RPBE-D3//r2SCAN+rVV10 predicts that Hf(MeCp)2Me(OMe) adsorbed on hydroxylated α-Al2O3(0001), with 15.3 bridging OH per nm² (adsorbed as the whole molecule, 0.73 per square nanometre) (remark: not checked against measurements) has an adsorption energy, negative when adsorption is favourable of -1.10 eV.
RPBE-D3//r2SCAN+rVV10 predicts that N₂O adsorbed on clean Si(100)-(2×2), primitive cell, buckled dimers (adsorbed as the whole molecule, 0.85 per square nanometre) (remark: the same calculation in r2SCAN+rVV10 missed its lab check; at best metastable, as a reacted form is lower in r2SCAN+rVV10) has an adsorption energy, negative when adsorption is favourable of -0.61 eV.